First-principles data

* InAlNSb [R3m], Se substituting for N, 25% Se: LDA lattice parameter along the a axis 4.056 angstrom, c-axis length 19.21 angstrom, average distance from the dopant atom to the nearest neighboring atom 2.374 angstrom, relative variation of the volume per atom 10.41 %
* ordered CdSe0.5Te0.5 [R3m]: r²SCAN lattice parameter along the a axis 4.490 angstrom, c-axis length 22.00 angstrom